the first transition state in the aqueous oxidation of the Si-Si bond of Si(SiH3)F2-SiH3 (a cluster model of silicon) by H2O2, 4 further explicit waters, etchant at 1 mol/L, multistep oxidation; at this point: Si-O forms and H transfer | B3LYP-D4/C-PCM | distance between the central Si and the leaving Si 2.363 Å | imaginary-mode frequency ν_i (magnitude) 435 1/cm | Si-O distance (forming bond) 1.961 Å | attack angle relative to the bond to the leaving group 87 degrees
tetragonal (P42/nmc) Hf0.5Zr0.5O2 with Sc on 9.38% of the cation sites and P on 9.38% of the cation sites, stress-free, one quasi-random Hf13Zr13Sc3P3O64 cell | r2SCAN+rVV10 (remark: the tetragonal cell is distorted, and is tetragonal only on average) | effective coordination number (ECN) of P 4.0 | average bond length of P 1.561 Å | effective coordination number (ECN) of O 2.8 | average bond length of O 2.012 Å
a-InGaZnO (In:Ga:Zn = 3:1:1), In atom (bonded to 6 O; 3.77 Å from the defect) at an O vacancy (charge 0; the missing O was bonded to 4 In; nearest metals In at 1.8 Å, In at 2.1 Å, In at 2.4 Å, In at 2.6 Å and In at 3.8 Å) | LAK on r2SCAN geometries (remark: such values missed their lab check, which had only other elements; a learned potential made the glass; the sign means little, as η is near 1) | ¹¹⁵In NMR quadrupolar coupling parameter C_Q -157 MHz
amorphous In-Ga oxide (In:Ga = 3:1), O atom (bonded to 4 In; 3.53 Å from the defect) at an O vacancy (charge +2; the missing O was bonded to 2 In and 1 Ga; nearest metals Ga at 2.3 Å, In at 2.5 Å, In at 2.5 Å, Ga at 2.6 Å and In at 2.9 Å) | LAK on r2SCAN geometries (remark: such values missed their lab check; a learned potential made the glass) | ¹⁷O quadrupole coupling constant (C_Q) 2.93 MHz
initially bare bixbyite In2O3(111), after adsorbing 6.8 HCl per nm², removal of one surface atom as H2O(g), 1.78 nm² cell | RPBE//r2SCAN+rVV10 (remark: not checked against measurements; a rebuilt layer, which a real surface needn't reach; an upper bound) | minimum removal energy over the sites sampled, any ligands coming from the surface 1.04 eV
hydroxylated m-ZrO2(-111) at a bridging OH coverage of 4.5 nm⁻², C atom (bonded to H and 3 F) of intact adsorbed CHF3, coverage 0.75 per nm² | r2SCAN on r2SCAN+rVV10 geometries | net Bader charge of the carbon atom in the ground state 1.77 e
hexagonal La2O3 (P-3m1), Co on La's site, net spin 3 μB at charge -1 and 2 μB at charge -2, in a metastable form at charge -1 | HISS (remark: it has rearranged away from the named sites; the carrier changes its orbital on the way; the host also self-traps holes; such barriers missed their lab check, and real ones can be far lower) | E_b,p (classical, CC diagram, q = -2 before capture) 2.49 eV | Marcus barrier height for hole trapping at the defect with charge -2 1.65 eV
interstitial La atom in a-SiOₓ (x = 1.75), charge +3, mean over cells' lowest sites | r2SCAN meta-GGA (remark: the glass is a bond-switching model) | net magnetic moment (spin) 0.0 μB
acetylacetone (enol) adsorbed on fluorinated rutile GeO2(110), with 5.6 terminal F and 5.6 bridging F per nm², coverage 0.93 per nm², intact | r2SCAN+rVV10 (remark: the gap nearly closes, so it's sensitive to the cell and method) | adsorption-induced deformation energy of the surface 0.02 eV | adsorbate deformation energy 0.01 eV | adsorbate-surface interaction energy E_int at the adsorbed geometry -0.64 eV | non-local van der Waals contribution to the adsorption energy -0.36 eV
H/Ru(0001) (1 ML, fcc hollow), C atom (in a molecule with no bond to the surface; bonded to H, O and 2 C) of intact adsorbed AlMe2(OiPr), coverage 0.99 per nm² | PBEsol ΔSCF on r2SCAN+rVV10 geometries (remark: not checked against measurements; at best metastable, as a reacted form is lower) | core-level C 1s binding-energy shift (relative to C bonded to H, O and 2 C in gaseous AlMe2(OiPr), after adding the adsorbate-free surface's work function) -1.62 eV
the aqueous oxidation of the Ge-Ge bond of GeH2(OH)-GeH3 (a cluster model of germanium) by peracetic acid with HF, 3 further explicit waters, etchant at 1 mol/L, its parts already together, multistep oxidation | r2SCAN-D4/SMD//B3LYP-D4 (remark: this method missed its lab check) | reactant-complex free energy at 25 °C, referenced to the free reactants 15.1 kJ/mol | Gibbs free energy of the first transition state (Ge-O bond formation and 2 H transfers) relative to the separated reactants at 25 °C 38.0 kJ/mol | ΔG(INT) vs. separated reactants (adduct, 25 °C) 22.2 kJ/mol | G_rel of TS2 (Ge–O formation, Ge–Ge and O–O scission, 2 × H transfer, 25 °C, zero at isolated reactants) 65.5 kJ/mol | Gibbs free energy of the product complex relative to the separated reactants at 25 °C -361.3 kJ/mol
HfO2 (Pca21), Mg on Hf's site, charge -1, spin 1/2, about C1 symmetry, nucleus: O with 3 Hf at 2.05 to 2.15 Å, 2.76 Å from the atom with the most spin | PBEsol on HSE06 geometries (remark: this charge is never the stable one; the electron may be partly the host's own) | ¹⁷O A_iso -3.67 MHz | anisotropic part b of the ¹⁷O hyperfine interaction (A∥ = a_iso + 2b) -4.90 MHz | ¹⁷O nuclear quadrupole coupling e²Qq/h 2.08 MHz | atomic spin population (Voronoi partitioning) 0.029 electrons
H at an O vacancy site in amorphous Sn Zn oxide with Sn and Zn in the atomic ratio 1:1, charge 0, with H bonded to Sn at 1.74 Å, and 2.81 Å from the nearest O | r2SCAN meta-GGA (remark: a learned potential made the glass) | net atomic charge of H from Bader analysis -0.38 e
clean (0001)-oriented α-Al2O3 slab, etch step CHF3(g) → CF2 (near the surface, with no covalent bond to it) + F (on 1 Al) + H (on 1 O) (CHF3 breaking its C-F bond), 1.37 nm² cell | r2SCAN+rVV10 (remark: other bonds change too) | zero-point energy correction to the activation barrier, relative to the adsorbed state -0.17 eV | zero-point energy correction to the transition-state energy, relative to the separated reactants -0.14 eV
α-cristobalite SiO2(101) with 4.9 single silanols per nm², band of the O-H stretch of hydrogen-bonded OH bonded to Hf and Si (one mode per cell) at the reacting site before the step O-HfCl3* + glycol → O-HfCl2(OCH2CH2OH)* + HCl (earlier: HfCl4 binds at O-H and loses Cl as HCl), 1.6 nm² cell | rev-vdW-DF2 (remark: such values missed their lab check in r2SCAN+rVV10) | harmonic wavenumber 3392 1/cm
one additional C atom incorporated in an amorphous W2N matrix, in one cell, at the most stable site, with nearby atoms W 2.11, W 2.14, W 2.15, W 2.21, W 2.21, W 2.21 Å away | r2SCAN meta-GGA (remark: a most stable site has a host atom moved to another place, and a lower one may have been missed; a learned potential made the glass) | lowest of the three local vibrational mode (LVM) frequencies of C in the frozen host 536 1/cm | vibrational wavenumber of C in the frozen host (intermediate of three modes) 627 1/cm | carbon vibrational wavenumber in the fixed host (highest of three modes) 717 1/cm
CuAu-I Ga0.5Al0.5As, barium dopant on an aluminum site (Ba_Al), an ordered alloy | r2SCAN meta-GGA | Q_Bader(Ba), q = -1 1.29 e
pristine Ir(111), surface Ir atom (bonded to 9 Ir, and to O of the adsorbate; 0.1 Å above the adsorbate-free surface's top heavy atom; one of 2 alike) beside the adsorbed product of the step OMe* → H2C=O* + H* (earlier: OMe is adsorbed alone), coverage 0.98 per nm² | PBEsol ΔSCF on r2SCAN+rVV10 geometries (remark: the product may have lower forms) | E_B(Ir 4f7/2) (E_F = 0, calibrated to one experimental line) 60.60 eV | E_B(Ir 4f7/2) − E_B(substrate Ir 4f7/2) -0.21 eV
cubic Y2O3, zinc dopant on an yttrium site (Zn_Y), on the Y site with 6 O neighbours at a mean 2.28 Å, net spin 2 μB at charge +1 and 1 μB at charge 0 | HSE06 hybrid DFT (remark: the same atoms are lower as another defect; the carrier changes its orbital on the way; the host also self-traps holes; such barriers missed their lab check, and real ones can be far lower) | E_b,p (classical, CC diagram, q = 0 before capture) 0.01 eV | Marcus barrier height for hole trapping at the defect with charge 0 0.02 eV
a-In-Zn-O (cation ratio In:Zn = 1:2), O atom (of a hydroxyl; neighbours Zn at 2.00 Å (which has 4 O), In at 2.17 Å (6 O), In at 2.24 Å (6 O); H at 1.020 Å; 1.02 Å from the defect) at interstitial H (charge +1; as a hydroxyl; nearest metals Zn at 2.3 Å, Zn at 2.4 Å, In at 2.4 Å, Zn at 2.4 Å and In at 2.8 Å), 1 eV broadening, energy scale calibrated to ZnO's measured peak | r2SCAN with a full core hole (remark: not checked against measurements; a learned potential made the glass) | σ_peak (O K-edge absorption, 1st of 2 peaks) 0.76 Mb | maximum cross-section σ_max of O K-edge absorption peak 2 of 2 1.62 Mb
vapour-phase ligand metathesis Pt(CH3)2(1,5-C8H12) + SiH2Cl2 → PtH(CH3)(1,5-C8H12) + SiHCl2CH3, cod: 1,5-cyclooctadiene | PW6B95-D3(BJ)//ωB97X-D3(BJ) (remark: not checked against measurements; part of the path wasn't followed, so the barrier may be higher) | relative enthalpy ΔH of the singlet TS in step 1 of 2 at 298 K (separated reactants as zero) 46.8 kJ/mol
C interstitial at the asymmetric Σ27 (1 -4 1)/(-11 -4 5) grain boundary in bcc W (θ = 35.4°), site ranked 55 of 77 from the most stable by a learned potential, 0.78 solute atoms per nm² | PBEsol + Landauer transport (remark: the same calculation in r2SCAN missed its lab check on pure metals' clean boundaries; may depend on the cell's size) | increase in resistance-area product over the clean boundary 0.061 fΩ m² | resistance-area product 1.43 fΩ m² | average reflection probability R for electrons incident from the (1 -4 1) grain 57.6 % | average reflection probability R for electrons incident from the (-11 -4 5) grain 56.8 % | Landauer conductance per unit area 0.4015 ×10¹⁵ S/m²
RuAl(110) with a terrace F coverage of 9.0 nm⁻², etch step *RuF3 + *F → RuF4(g) (the Ru is an adatom, and takes F from the terrace), 1.00 nm² cell | r2SCAN+rVV10 (remark: not checked against measurements; other bonds change too; r2SCAN+rVV10's magnetism here may be an artefact; the initial surface has a lower form; the open-shell product is less sure) | reaction energy including product desorption 4.92 eV
alpha-Ge, pair made of a silicon substitutional and a nitrogen substitutional (Si_Ge–N_Ge), at the measured lattice, charge 0, spin 1/2, about Cs symmetry, nucleus: Ge with 3 Ge at 2.44 to 2.45 Å, with the most spin | PBEsol on HSE06 geometries | atomic spin population (Voronoi partitioning) 0.300 electrons
gaseous Ga(CF3)3, name: tris(trifluoromethyl)gallium | binary-encounter-Bethe (BEB) theory on G0W0 levels//ωB97X-D3(BJ) (remark: not checked against measurements) | total electron impact ionisation cross-section at 200 eV 16.2 Å² | total electron impact ionisation cross-section at 500 eV 11.0 Å² | total electron impact ionisation cross-section at 1000 eV 7.12 Å²
4H-SiC (P63mc), B on Si's site next to vanadium (V, which isn't a vacancy) on Si's site, 4H polytype, charge -1, spin 1/2, on the hexagonal site of Si and the quasi-cubic site of Si, about C1 symmetry | DD-PBE0 on HSE06 geometries | total spin population on the B atoms 0.01 electrons | total spin population on the C atoms -0.06 electrons | total spin population on the Si atoms 0.06 electrons | total spin population on the V atoms 0.98 electrons
hafnon (HfSiO4), pair made of a silicon-site vacancy and a titanium dopant on a hafnium site (V_Si–Ti_Hf), charge -3, spin 1/2, about Cs symmetry, nucleus: Hf with 8 O at 1.92 to 2.36 Å, 4.5 Å from the atom with the most spin | DD-PBE0 on HSE06 geometries (remark: the isotropic part lacks core polarization) | isotropic hyperfine coupling constant of ¹⁷⁷Hf 4.48 MHz | axial part (A∥ − A_iso)/2 of the ¹⁷⁷Hf hyperfine tensor 0.52 MHz
InP (110) surface, bare before adsorption, with 10.9 × 10¹⁴ Br atoms/cm² adsorbed, 1.47 nm² cell | r2SCAN+rVV10 (remark: a rebuilt layer, which a real surface needn't reach) | mean QTAIM (Bader) atomic charge in the starting surface, surface In subsequently bonded to 1 added Br 0.94 e | ⟨q_Bader⟩ after modification, surface In coordinated by 1 added Br 1.09 e | avg. In-P back bond length, surface before modification, intact bonds, surface In with 1 added Br 2.565 Å | mean d(In–P) of intact back bonds, post-modification, surface In with 1 added Br 2.585 Å
β-ZrF4 (-111) surface, top Zr atom (originally bonded to 6 F) carrying 3 HCOO (the surface has 3 F fewer), 1.80 nm² cell | r2SCAN+rVV10 | Bader net atomic charge (NAC) of Zr 2.83 e | total Bader charge on the ligands -1.94 e | Δz of the Zr atom (positive outward) 0.19 Å | d_min(Zr–surface) 2.03 Å | CN of Zr to the surface (remaining bonds, excluding ligands) 3
solid Zn(tmeda)(C4H9)2 (C4H9 has SMILES C[CH-]CC), molecular crystal, space group C2/c, 2 formula units per primitive cell | PBE0-D4//rev-vdW-DF2 (remark: the same calculation in rev-vdW-DF2 missed its lab check on differences between like compounds) | static sublimation energy without vibrational contributions 100.5 kJ/mol | sublimation enthalpy at 298 K from the static energy with a −2RT correction 95.6 kJ/mol | D4 vdW part of the vibrationless sublimation energy 105.7 kJ/mol
reaction RhO(Cp)* → Rh(Cp)* + O* on Rh(100) | harmonic transition-state theory on r2SCAN+rVV10//rev-vdW-DF2 (remark: the same calculation in rev-vdW-DF2 missed its lab check on barriers; a bond is so stretched that an adsorbate may be little more than its pieces; the barrier may be far too high, as the path may not begin at the reactant's lowest pose) | log10 of the rate constant of the forward reaction in s⁻¹ at 200 °C 5.6 | log10 of the rate constant of the forward reaction in s⁻¹ at 300 °C 6.8 | log10 of the rate constant of the forward reaction in s⁻¹ at 400 °C 7.7
rocksalt-structured AlN with 12.5% of its cation sites taken by Ga and 12.5% by Gd, stress-free, one quasi-random Al36Ga6Gd6N48 cell | DFT (PBEsol) (remark: the same calculation in r2SCAN+rVV10 missed its lab check) | total energy difference with respect to the wurtzite phase 346.5 meV per formula unit